Simulation summary

1. Cs$_{4}$Mg$_{3}$GeI$_{12}$ (R-3m): DFT-HSE06 calculated smallest direct band-gap energy E$_{g}$,dir 2.85 eV, calculated E$_{g}$ (with SOC) 2.56 eV
2. ReNiSiP (P63mc): DFT-r2SCAN total magnetic moment per atom 0.00 μB/atom
3. Cu$_{2}$ZnSiSeS$_{3}$ (Cm): r2SCAN, without spin-orbit coupling, over all directions electron band mass 0.23 mₑ
4. ZnNb$_{5}$S$_{12}$ (P2/c), (001) slab: r2SCAN+rVV10 VBM depth below vacuum 6.23 eV
5. TlIn11Hf2(BO3)14 (R-3), (0001) surface: DFT-r2SCAN surface energy 1.01 J m-2
6. K$_{3}$BiCl$_{6}$ (P2$_{1}$/c), spin polarization neglected: HSEsol calculated band gap 4.90 eV
7. CsCuAl$_{3}$Si (P4/nmm): r2SCAN+rVV10 area-weighted mean surface energy from the Wulff construction 0.28 J m-2, surface area fraction of the dominant form on the equilibrium crystal shape 79 %, elongation of the crystal's equilibrium form 1
8. Pb$_{7}$PdCr$_{8}$O$_{32}$ (P1): DFT-r2SCAN shear modulus μ 17 GPa, elastic modulus (E) 44 GPa
9. ordered HfGa$_{0.5}$Al$_{0.5}$ (C2/m): DFT-r2SCAN formation energy from the elements -0.49 eV atom⁻¹
10. Tl$_{3}$LuInAlCl$_{18}$ (P2$_{1}$2$_{1}$2): r2SCAN+rVV10 shear modulus μ 6 GPa, elastic modulus (E) 16 GPa
11. NaBa$_{2}$Ca$_{2}$B$_{3}$N$_{6}$ (C2/m): DFT-r2SCAN density ρ 3.77 g cm⁻³, decomposition energy ΔE$_{d}$ (compound minus competing phases) 7 meV atom⁻¹, atomisation energy per atom 5.27 eV atom⁻¹
12. Y$_{3}$O$_{4}$F (C2/m): DFT-HSE06 calculated band gap 5.80 eV
13. Ta$_{11}$Pd$_{20}$Hg$_{8}$ (Immm): r2SCAN+rVV10 average volume per atom 17.1 A^3/atom
14. RbTlAt$_{4}$ (I4mm): r2SCAN+rVV10 total magnetic moment per atom 0.00 μB/atom
15. K4Mg3AlTe4SCl3 (P1): DFT-r2SCAN self-trapping energy of the hole polaron 0.88 eV, hole polaron level above the VBM 1.43 eV
16. Co6Ge2B (Amm2): DFT-r2SCAN density ρ 8.79 g cm⁻³, decomposition energy ΔE$_{d}$ (compound minus competing phases) 83 meV atom⁻¹, atomisation energy per atom 4.70 eV atom⁻¹, density of states at the Fermi level 0.58 per eV per atom
17. murashkoite (iron(III) phosphide), (011) slab: RPBE H adsorption energy (RPBE) -0.15 eV
18. LiBiW$_{2}$O$_{8}$ (P2/c), (010) slab: DFT-r2SCAN VBM depth below vacuum 6.76 eV
19. Sc$_{4}$Hf$_{4}$Ge$_{7}$Se$_{21}$ (P3): r2SCAN+D4 formation energy from the elements -1.12 eV atom⁻¹
20. ordered AlAs$_{0.25}$P$_{0.75}$ (Pmn2$_{1}$): DFT-HSE06 calculated band gap 2.52 eV
21. Ba6Mo5O20(AsO4) (P-1): r2SCAN+U shear modulus μ 25 GPa, elastic modulus (E) 66 GPa
22. Pr$_{2}$Os$_{3}$ (Immm): DFT-HSE06 (remark: 4f levels left out) calculated band gap 0.00 eV
23. Ir$_{6}$BeGa$_{4}$Al (P2$_{1}$), (102) slab: DFT-r2SCAN surface energy 1.95 J m-2
24. In (Fddd): r2SCAN+rVV10 total magnetic moment per atom 0.00 μB/atom
25. HgSnAs$_{2}$ (P-4m2): r2SCAN+rVV10 B$_{0}$ 57 GPa
26. Mn$_{3}$In$_{2}$Cl$_{8}$ (P6$_{3}$mc): r2SCAN+rVV10 average volume per atom 27.0 A^3/atom
27. La$_{4}$SnSb$_{2}$ (I-42d): DFT-r2SCAN B$_{0}$ 53 GPa
28. RbScTeSe (R3m): r2SCAN+rVV10 density ρ 4.63 g cm⁻³, decomposition energy ΔE$_{d}$ (compound minus competing phases) 16 meV atom⁻¹, atomisation energy per atom 4.22 eV atom⁻¹
29. LuMg$_{2}$ Laves phase: DFT-r2SCAN formation energy from the elements -0.05 eV atom⁻¹
30. InZr3N2 (P63/mmc), (10-10) surface: DFT-r2SCAN vacuum work function 3.40 eV
31. Ti$_{2}$AsTe (P-6m2): DFT-r2SCAN (remark: the magnetic order is undecided) total magnetic moment per atom 0.00 μB/atom
32. Lu3Bi13O24 (R3), (11-20) surface: DFT-r2SCAN (remark: perhaps lowered by a distortion) surface energy 0.49 J m-2